formula  case  theory  remark  result
one Cs atom on free-standing monolayer 1H-WSe2 with one Se vacancy in the upper face  at the transition state for passing through  r2SCAN+rVV10  -  vertical displacement from the sheet midplane, upward positive -1.36 Å; net Bader charge of Cs 0.57 e; atomic moment of cesium by Hirshfeld analysis 0.08 μ_B; spin moment of the whole cell (N↑ − N↓) 1 μ_B; shortest cesium–selenium distance 2.72 Å; shortest cesium–tungsten distance 2.75 Å
one K atom on free-standing monolayer 1T-TiS2 with one S vacancy in the upper face  at the transition state for passing through  r2SCAN+rVV10  -  vertical displacement from the sheet midplane, upward positive -1.06 Å; net Bader charge of K 0.77 e; atomic moment of potassium by Hirshfeld analysis 0.00 μ_B; spin moment of the whole cell (N↑ − N↓) 2.99 μ_B; shortest potassium–sulfur distance 2.71 Å; shortest potassium–titanium distance 3.42 Å
one Cd atom on free-standing monolayer 1H-WSe2 with one W vacancy  where it lands from above  r2SCAN+rVV10  this method missed its lab check  vertical displacement from the sheet midplane, upward positive 0.00 Å
Fe/InSe monolayer with one upper-face Se monovacancy (one Fe atom, no substrate)  adatom arriving from the upper side, at its relaxed position  r2SCAN+rVV10  this method missed its lab check  vertical displacement from the sheet midplane, upward positive 2.69 Å